Calculations on a substitutional hafnium impurity at the aluminum site (Hf_Al) in sapphire (Al2O3) (neutral defect, S = 1/2, directionally averaged) with HSE06 (partly with r2SCAN force constants) + T-matrix and Boltzmann transport (remark: the same calculation in r2SCAN missed its lab check; leaves out scattering by the defect's spin or reorientation; may not be converged in the phonon mesh; the force constants are rough) yield a lattice thermal conductivity at 300 K (1e17 defects/cm³) of 37.3 W/(m K), a lattice thermal conductivity at 300 K (1e18 defects/cm³) of 36.9 W/(m K), a lattice thermal conductivity at 300 K (1e19 defects/cm³) of 34.2 W/(m K), a lattice thermal conductivity at 300 K (1e20 defects/cm³) of 24.4 W/(m K) and a lattice thermal conductivity at 300 K (1e21 defects/cm³) of 9.92 W/(m K).

Calculations on the reaction Rh(C2H4)2(acac)(g) + 7 O2(g) → Rh(s) + 7 CO2(g) + 2 CO(g) + 15/2 H2(g) (acac: acetylacetonate) with r2SCAN+rVV10//rev-vdW-DF2 (remark: this method missed its lab check, putting depositions too far uphill) yield an electronic reaction energy of -23.51 eV, a reaction free energy with each gas at 1 bar (200 °C) of -29.79 eV, a reaction free energy with each gas at 1 bar (300 °C) of -30.82 eV and a reaction free energy with each gas at 1 bar (400 °C) of -31.87 eV.

With rev-vdW-DF2 on r2SCAN+rVV10 geometries, we obtain for the reaction Ti-O + H2O → Ti-OH + H-O of one molecule with one Ti-O bond in TiSi2O6 with an amorphous structure (single 1.75 Å bond picked for low TS energy, attacked Ti 4-fold coordinated by O, leaving O 2-fold coordinated by Ti, bond angle at that O 99°) (remark: the same calculation in r2SCAN+rVV10 missed its lab check on reaction energies; a learned potential made the glass; other bonds change too; the search is unsure in glasses with a metal; the attacked bond doesn't fully break; counted from a lower form of the glass) a reaction energy (from the free gas and the empty glass, negative if favourable) of -0.97 eV.

With r2SCAN+rVV10, we obtain for wurtzite ZnO with Mg on 33.3% of the cation sites ((0001) film at +2% biaxial strain, one quasi-random Zn32Mg16O48 cell) a mean Bader charge of Zn of 1.28 e, a mean Bader charge of Mg of 1.74 e and a mean Bader charge of O of -1.43 e.

With optB86b-vdW on r2SCAN geometries, we obtain for Si solute in Nb (space group #229) (remark: the same calculation in r2SCAN missed its lab check on differences between solutes) an equilibrium activation energy of diffusion by vacancies, from its most stable site of 3.20 eV.

With DFT-HSE06, we obtain for a stack of pseudomorphic Si on Si0.75Ge0.25(001) (interface #1) (remark: not checked against measurements) a conduction band offset (CBM of Si less that of Si0.75Ge0.25) of -0.19 eV.

Experimentally, Ru (P63/mmc) has a = 2.7, c = 4.27 Å (hcp, 293 K). Calculations on Ru with RPBE yield a lattice constant a of 2.7345 Å and a lattice constant c of 4.3121 Å.

With ωB97X-D3(BJ), we obtain for gaseous ZnEt(vinyl)⁻ (doublet, anion of: ethyl(vinyl)zinc) (remark: the ion is at best metastable) a Hirshfeld charge on the Zn atom of 0.01 e, a Hirshfeld charge on the ethyl ligand of -0.50 e, a Hirshfeld charge on the vinyl ligand of -0.51 e, a Hirshfeld spin population on the Zn atom of 0.65, a Hirshfeld spin population on the ethyl ligand of 0.20 and a Hirshfeld spin population on the vinyl ligand of 0.16.

With DFT-HSE06, we obtain for a-In-Ga-O (In:Ga = 1:1) containing an O_i defect (site hosting a peroxide anion at net defect charge 0, cation–O distances 1.90 Å (Ga) and 2.43 Å (In) for one atom, 2.12 and 2.14 Å (both In) for the other) (remark: a learned potential made the glass; not checked against measurements, and a related check on crystals missed; one site in one model) a transition level above valence band (0/-2) of 1.83 eV.

Calculations on a 6-atom Mo cluster on bare TiN(100) (lowest form found, unreacted with the surface) with r2SCAN+rVV10 (remark: this method missed its lab check) yield a binding energy per atom against isolated adatoms (positive if bound) of 2.10 eV, an energy per atom relative to the bulk metal of 1.90 eV, a binding energy per atom against free atoms (positive if bound) of 4.09 eV, an energy to split into adsorbed clusters of 4 and 2 atoms of 2.46 eV and an energy to split into adsorbed clusters of 3 and 3 atoms of 3.84 eV.

Calculations on a substitutional nitrogen impurity at the oxygen site (N_O) in baddeleyite-type HfO2 (O site, CN = 3 (Hf), d_avg = 2.08 Å, M = 1 μB (q = +4), 0 μB (q = +3), metastable at q = +3) with DD-r2SCAN (remark: it has rearranged away from the named sites; one charge is never the lowest (negative U); the host also self-traps holes; such barriers missed their lab check, and real ones can be far lower) yield a classical capture barrier from the configuration-coordinate curves (hole capture at charge +3) of 0.01 eV and a Marcus capture barrier (hole capture at charge +3) of 0.01 eV.

With DFT-r2SCAN, we obtain for F (interstitial) at the CoSi2(111)∥Ti(0001) coincidence interface (CoSi2 termination: Si) (0.86 nm² of interface per solute atom, supercell with 7:12 surface cells, rotation angle 10.9°, in-plane strains in Ti of -2.2% and -2.2%) (remark: not checked against measurements; an idealized interface, with no sites tried inside the Ti; the partner has distorted; the host has moments that may be an artifact; the interface was relaxed in a higher electronic state) a segregation energy from an interstitial site in bulk CoSi2 (negative if bound) (most stable site) of -4.56 eV.